DFT results

We ran r2SCAN+rVV10 on an F atom (in F4Mo; bonded to Mo, and to Si of the surface) of reacted MoF6 (split into F3Mo (on N) and 3 × F (on Si)) on β-Si₃N₄ (0001) surface without adsorbates (coverage 0.67 × 10¹⁴ cm⁻²) (remark: the surface is metastable, as it has a lower form; other products may be lower) and found that its F-Mo bond distance is 2.33 Å, its fluorine–silicon bond distance to the surface is 1.67 Å and its height z (z = 0 at the top heavy atom of the adsorbate-free surface) is 1.0 Å.